DFT results

[r2SCAN meta-GGA] Cu4In2MgSc (P4/mmm, no. 123) (remark: metallic, and in good metals electrons carry most of the heat): bulk over shear modulus = 2.23, longitudinal sound speed = 4.69 km/s, transverse sound speed = 2.48 km/s, mean sound speed = 2.77 km/s, Debye temperature = 328 K, minimum lattice thermal conductivity = 0.85 W/(m K)
[r2SCAN meta-GGA] B8O (Cm, no. 8): bulk over shear modulus = 1.08, longitudinal sound speed = 13.7 km/s, transverse sound speed = 8.82 km/s, mean sound speed = 9.69 km/s, Debye temperature = 1482 K, minimum lattice thermal conductivity = 4.6 W/(m K)
[r2SCAN meta-GGA] AgSTl (Pnma, no. 62): bulk over shear modulus = 3.13, longitudinal sound speed = 2.47 km/s, transverse sound speed = 1.17 km/s, mean sound speed = 1.32 km/s, Debye temperature = 135 K, minimum lattice thermal conductivity = 0.32 W/(m K)
[r2SCAN meta-GGA] NiSe5Y6 (C2/m, no. 12) (remark: metallic, and in good metals electrons carry most of the heat): bulk over shear modulus = 1.49, longitudinal sound speed = 4.73 km/s, transverse sound speed = 2.81 km/s, mean sound speed = 3.12 km/s, Debye temperature = 321 K, minimum lattice thermal conductivity = 0.69 W/(m K)
[r2SCAN meta-GGA] SrZn2 (P6_3/mmc, no. 194) (remark: metallic, and in good metals electrons carry most of the heat): bulk over shear modulus = 1.79, longitudinal sound speed = 3.63 km/s, transverse sound speed = 2.05 km/s, mean sound speed = 2.28 km/s, Debye temperature = 242 K, minimum lattice thermal conductivity = 0.54 W/(m K)
[r2SCAN meta-GGA] PtSn2Zr6 (P-62m, no. 189) (remark: metallic, and in good metals electrons carry most of the heat): bulk over shear modulus = 2.13, longitudinal sound speed = 4.88 km/s, transverse sound speed = 2.62 km/s, mean sound speed = 2.93 km/s, Debye temperature = 310 K, minimum lattice thermal conductivity = 0.71 W/(m K)
[r2SCAN meta-GGA] Cr2Se4Ti (Cm, no. 8) (remark: metallic, and in good metals electrons carry most of the heat): bulk over shear modulus = 1.87, longitudinal sound speed = 4.59 km/s, transverse sound speed = 2.56 km/s, mean sound speed = 2.85 km/s, Debye temperature = 311 K, minimum lattice thermal conductivity = 0.73 W/(m K)
[r2SCAN meta-GGA] Rh3Zn5 (Cmmm) (remark: metallic, and in good metals electrons carry most of the heat): bulk over shear modulus = 3.64, longitudinal sound speed = 4.83 km/s, transverse sound speed = 2.17 km/s, mean sound speed = 2.44 km/s, Debye temperature = 306 K, minimum lattice thermal conductivity = 0.90 W/(m K)